Computed values

orthorhombic Mo$_{3}$Cr (Immm) / rMS-RPBEl / density of electronic states g(E) within roughly 0.2 eV on either side of the Fermi level: 0.633 states/eV per atom / ⟨v$_{F}$⟩: 6.251 10⁵ m/s
rhombohedral Sr$_{2}$Au$_{3}$Si (R$\bar{3}$m) / r2SCAN+rVV10 / density of electronic states g(E) within roughly 0.2 eV on either side of the Fermi level: 0.353 states/eV per atom
rhombohedral Pt$_{2}$Cu$_{3}$ (R$\bar{3}$m), +2.4% biaxial strain in the (0001) plane, other dimensions held / DFT-r2SCAN / density of electronic states g(E) within roughly 0.2 eV on either side of the Fermi level: 0.386 states/eV per atom / strain-induced change in total energy: 21.26 meV atom⁻¹ / mean biaxial stress (tension positive): 9.915 GPa
hcp Pt (P63/mmc) / DFT-PBEsol / density of electronic states g(E) within roughly 0.2 eV on either side of the Fermi level: 1.855 states/eV per atom / ⟨v$_{F}$⟩: 3.825 10⁵ m/s
orthorhombic TaPt$_{2}$ (Cmcm), +1.5% uniaxial strain along [100], other dimensions held / DFT-r2SCAN / density of electronic states g(E) within roughly 0.2 eV on either side of the Fermi level: 0.361 states/eV per atom / strain-induced change in total energy: 4.962 meV atom⁻¹ / σ$_{uniaxial}$ (tensile > 0): 6.425 GPa
tetragonal TaZn$_{2}$Al (P4/mmm) / HISS+SOC / density of electronic states g(E) within roughly 0.2 eV on either side of the Fermi level: 0.169 states/eV per atom
tetragonal Fe$_{2}$CrCSn (P4/mmm), +3% uniaxial strain along [001], other dimensions held / DFT-PBEsol / density of electronic states g(E) within roughly 0.2 eV on either side of the Fermi level: 0.933 states/eV per atom / spin polarisation in the vicinity of the Fermi level: -10.75 % / maximum local spin moment: 1.102 μ_B / strain-induced change in total energy: 14.02 meV atom⁻¹ / σ$_{uniaxial}$ (tensile > 0): 12.36 GPa
Co2HfGa (P4/mmm) / BLYP / density of electronic states g(E) within roughly 0.2 eV on either side of the Fermi level: 0.732 states/eV per atom / ⟨v$_{F}$⟩: 2.774 10⁵ m/s
B2 MnPd, +2.4% biaxial strain in the (001) plane, other dimensions held / DFT-HSE06 (remark: not the ground state) / density of electronic states g(E) within roughly 0.2 eV on either side of the Fermi level: 0.314 states/eV per atom / spin polarisation in the vicinity of the Fermi level: -10.60 % / maximum local spin moment: 4.522 μ_B / mean biaxial stress (tension positive): 4.583 GPa [expt.: unstrained MnPd (P4/mmm): ordered moment = 4.4 μB (for Mn, neutron diffraction)]
orthorhombic Mo$_{3}$Al$_{5}$ (Cmmm), on the lattice of Ta3Al5 / MS2 / density of electronic states g(E) within roughly 0.2 eV on either side of the Fermi level: 0.728 states/eV per atom
tetragonal La$_{2}$Ru$_{2}$GeSi (P4mm), at 4 GPa / DFT (LDA) / density of electronic states g(E) within roughly 0.2 eV on either side of the Fermi level: 0.747 states/eV per atom
orthorhombic FeGa (Cmcm) / DFT-PBEsol (remark: not the ground state) / density of electronic states g(E) within roughly 0.2 eV on either side of the Fermi level: 0.941 states/eV per atom / ⟨v$_{F}$⟩: 2.588 10⁵ m/s / spin polarisation in the vicinity of the Fermi level: -55.65 % / maximum local spin moment: 1.926 μ_B
tetragonal LaGa$_{3}$Al (I4mm) / DFT (LDA) / density of electronic states g(E) within roughly 0.2 eV on either side of the Fermi level: 0.354 states/eV per atom
orthorhombic Ti$_{2}$NbAl$_{5}$ (Pmmm) / DFT-PBEsol / density of electronic states g(E) within roughly 0.2 eV on either side of the Fermi level: 0.429 states/eV per atom / isotropic shear modulus μ (Hill approximation): 82.88 GPa / Young's modulus E in the Hill approximation: 203.3 GPa / ν (Hill average): 0.226 / longitudinal sound velocity v$_{l}$ (polycrystalline): 7.418 km/s / isotropic aggregate V$_{S}$: 4.412 km/s
tetragonal Nb$_{2}$W$_{2}$CN (I$\bar{4}$m2) / LDA (VWN) / density of electronic states g(E) within roughly 0.2 eV on either side of the Fermi level: 0.404 states/eV per atom
tetragonal MgMoRu$_{2}$ (P4/mmm) / WC / density of electronic states g(E) within roughly 0.2 eV on either side of the Fermi level: 0.519 states/eV per atom / ⟨v$_{F}$⟩: 3.779 10⁵ m/s
cubic Cu (Fm$\bar{3}$m) / MS-PBEl / density of electronic states g(E) within roughly 0.2 eV on either side of the Fermi level: 0.296 states/eV per atom / ⟨v$_{F}$⟩: 10.98 10⁵ m/s
tetragonal TaRh$_{2}$Ni (P4/mmm) / DFT (LDA) / density of electronic states g(E) within roughly 0.2 eV on either side of the Fermi level: 0.833 states/eV per atom / ⟨v$_{F}$⟩: 2.803 10⁵ m/s
orthorhombic VRu$_{2}$ (Immm) / WC / density of electronic states g(E) within roughly 0.2 eV on either side of the Fermi level: 1.418 states/eV per atom / ⟨v$_{F}$⟩: 3.220 10⁵ m/s
Hf5ZrGa2N2 (Amm2), on the lattice of ZrV5Ga2N2 / WC / density of electronic states g(E) within roughly 0.2 eV on either side of the Fermi level: 0.527 states/eV per atom
tetragonal BaSrAu$_{2}$ (P4/mmm) / LDA+SOC / density of electronic states g(E) within roughly 0.2 eV on either side of the Fermi level: 0.789 states/eV per atom
YRu2Ga3 (P6/mmm) / DFT-PBEsol / density of electronic states g(E) within roughly 0.2 eV on either side of the Fermi level: 1.044 states/eV per atom / isotropic shear modulus μ (Hill approximation): 58.53 GPa / Young's modulus E in the Hill approximation: 154.7 GPa / elastic modulus C$_{11}$: 190.4 GPa / elastic modulus C$_{12}$: 95.68 GPa / elastic modulus C$_{13}$: 118.1 GPa
Ti2PtPd (Cmmm) / DFT-r2SCAN / density of electronic states g(E) within roughly 0.2 eV on either side of the Fermi level: 1.068 states/eV per atom / ⟨v$_{F}$⟩: 3.735 10⁵ m/s / ħω_p (directional average): 5.748 eV / ρ$_{0λ}$ averaged over transport directions: 6.719 10⁻¹⁶ Ω m²
orthorhombic Ir$_{3}$Zn (Pmmm) / vdW-DF-cx / density of electronic states g(E) within roughly 0.2 eV on either side of the Fermi level: 0.852 states/eV per atom / ⟨v$_{F}$⟩: 3.748 10⁵ m/s
hexagonal Nb$_{4}$ZnGaC$_{2}$ (P$\bar{6}$m2) / rev-vdW-DF2 / density of electronic states g(E) within roughly 0.2 eV on either side of the Fermi level: 0.390 states/eV per atom
In4Co (I4/mmm) / LDA (VWN) / density of electronic states g(E) within roughly 0.2 eV on either side of the Fermi level: 0.640 states/eV per atom
IrRu2 (I4/mmm) / DFT-HSE06 / density of electronic states g(E) within roughly 0.2 eV on either side of the Fermi level: 0.726 states/eV per atom / ⟨v$_{F}$⟩: 7.167 10⁵ m/s
Rb2PdF5 (P4/mmm), at 2.5 GPa / SOGGA / density of electronic states g(E) within roughly 0.2 eV on either side of the Fermi level: 0.063 states/eV per atom
fluorite-type FeSi$_{2}$, +3.6% biaxial strain in the (001) plane, other dimensions held / GW (G₀W₀@PBEsol) / density of electronic states g(E) within roughly 0.2 eV on either side of the Fermi level: 1.021 states/eV per atom / ⟨v$_{F}$⟩: 3.661 10⁵ m/s
tetragonal Sr$_{2}$Au$_{2}$GeSi (P4mm) / HISS / density of electronic states g(E) within roughly 0.2 eV on either side of the Fermi level: 0.445 states/eV per atom
tetragonal MgAg$_{2}$Sn (P4/mmm) / DFT-HSE06 / density of electronic states g(E) within roughly 0.2 eV on either side of the Fermi level: 0.251 states/eV per atom
tetragonal W$_{5}$Cr (P4/mmm), on the lattice of V5Cr / OFR2 / density of electronic states g(E) within roughly 0.2 eV on either side of the Fermi level: 0.487 states/eV per atom